We ran r²SCAN+rVV10 on non-crystalline Si$_{85}$O$_{9}$H$_{6}$ (density 2.171 g/cm³) (remark: a learned potential made the glass) and found that its vibrational specific heat (harmonic, T = 100 K) is 0.305 J/(g K), its vibrational specific heat (harmonic, T = 150 K) is 0.475 J/(g K), its vibrational specific heat (harmonic, T = 200 K) is 0.602 J/(g K), its vibrational specific heat (harmonic, T = 250 K) is 0.690 J/(g K), its vibrational specific heat (harmonic, T = 300 K) is 0.752 J/(g K) and its vibrational specific heat (harmonic, T = 400 K) is 0.829 J/(g K). We ran r²SCAN+rVV10 on non-crystalline Si$_{0.42}$C$_{0.41}$H$_{0.17}$ (density 1.916 g/cm³) (remark: a learned potential made the glass) and found that its P is -4.5 GPa. We ran DFT (r2SCAN) on non-crystalline Y$_{0.86}$La$_{0.08}$Al$_{0.06}$O$_{1.5}$ (remark: a learned potential made the glass) and found that its dielectric constant κ (static) is 17.679. When amorphous Si74Te26 oxide is calculated with r²SCAN+rVV10 (remark: a learned potential made the glass), the high-frequency relative permittivity (ε$_{∞}$) is 2.76 and the static dielectric constant κ is 7.03.